Calculated properties

[HSE06 ΔSCF on r²SCAN geometries] InGaZnO4 [P2/m], Zn on Ga's site, Ga and Zn ordered in rows, charge -1, atom: Zn with 5 O at 1.98 to 2.33 Å, part of the defect (remark: such values missed their lab check, which had only other elements): change in zinc 2p binding energy from its perfect-crystal value = -0.60 eV